{"compound": "HfFeSbO₆", "space_group": "P4₂nm", "system": "(110) slab, terminated by 3 O over Fe₂Hf₂Sb₂O₆, from the bulk band edges", "method": "hybrid DFT (HSE06)", "electron affinity (EA) [eV]": 5.39}